r²SCAN+rVV10//rev-vdW-DF2 predicts that the reaction Al(CH3CH(CH2)CH3)3I* + Cu* → Al(CH3CH(CH2)CH3)2I* + Cu(CH3CH(CH2)CH3)* on Al/Cu-terminated θ-CuAl2(101) (remark: the same calculation in rev-vdW-DF2 missed its lab check) has an activation barrier from the separately adsorbed reactants of 0.81 eV. rev-vdW-DF2 predicts that the reaction Ru(cymene)(tmm)* + O* → Ru(tmm)* + cyclo[C(CH(CH3)2)CH(O)CHC(CH3)CHCH]* on Ru(0001) precovered with 7.5 O per nm² (1.59 nm² cell, cymene: p-cymene, tmm: trimethylenemethane) (remark: this method missed its lab check on clean surfaces' barriers; only an estimate, as no saddle converged) has an activation barrier from the separately adsorbed reactants of 2.64 eV. r²SCAN+rVV10//rev-vdW-DF2 gives the elementary step Si2H6(ads) + I(ads) → SiH3SiH2(ads) + HI(ads) on tetragonal MoSi2(112) (Si termination) precovered with 5.6 I nm⁻² (periodic surface cell of 1.24 square nanometres) (remark: the same calculation in rev-vdW-DF2 missed its lab check on clean surfaces' barriers; the surface itself rearranges; the layer rearranges into a higher form than its reference, and a lower one may exist; the search may have missed a lower arrangement of the layer) an activation barrier from the separately adsorbed reactants of 1.37 eV, a reverse activation barrier from the separately adsorbed products of 0.97 eV and an energy of the transition state less that on the clean surface, both relative to the gas of 1.29 eV. r²SCAN+rVV10//rev-vdW-DF2 gives the reaction Pt(Cp)* + O* → Pt* + cyclo[CH(O)CHCHCHCH]* on Pt(111) (remark: the same calculation in rev-vdW-DF2 missed its lab check; the saddle is only one stage's, and another may be higher; a much lower path may exist; DFT didn't follow the whole path) an activation barrier from the separately adsorbed reactants of 1.58 eV. rev-vdW-DF2 gives the conversion of adsorbed Ti(CH3)Cl3 and adsorbed AlCl2 into adsorbed Ti(CH3)Cl2 and adsorbed AlCl3 on Al-terminated Al3Ti(110) (remark: this method missed its lab check) an activation barrier from the separately adsorbed reactants of 0.37 eV. optB88-vdW//rev-vdW-DF2 gives the reaction Ir(CH2CHCH2)3* + O* → Ir(CH2CHCH2)2* + CH2CH(CH2)O* on Ir(211) precovered with 7.7 O per nm² (1.82 nm² cell) (remark: the same calculation in rev-vdW-DF2 missed its lab check on clean surfaces' barriers; the barrier may be too low, as DFT didn't follow the whole path; DFT didn't follow the whole path) an activation barrier from the separately adsorbed reactants of 2.94 eV. RPBE//rev-vdW-DF2 predicts that the reaction NH* + O* → OH* + N* on Al-terminated Ni2Al3(10-11) (remark: a much lower path may exist) has an activation barrier from the separately adsorbed reactants of 1.86 eV. rev-vdW-DF2 gives the reaction SiI* + H* → HI* + Si* on Si-terminated TaSi2(10-12) precovered with 7.9 Si per nm² (1.53 nm² cell) (remark: this method missed its lab check on clean surfaces' barriers; the surface itself rearranges) an activation barrier from the separately adsorbed reactants of 1.04 eV.